First-principles data

With r2SCAN meta-GGA, we obtain for rhombohedral CdHg4SeTe4 in R3m, rhombohedral (+4.5% equibiaxial strain in (11-20)) an average volume per atom of 36.0 Å³/atom.

Calculations on hexagonal CHfSbTa in P6_3mc, hexagonal with PET-OMat-S (machine-learned potential) yield an isotropic shear modulus μ (Hill approximation) of 76.61 GPa, a Young's modulus (Voigt–Reuss–Hill average) of 198.6 GPa, a C11 of 238.6 GPa, a C12 of 90.88 GPa, a C13 of 143.7 GPa and a C33 of 237.0 GPa.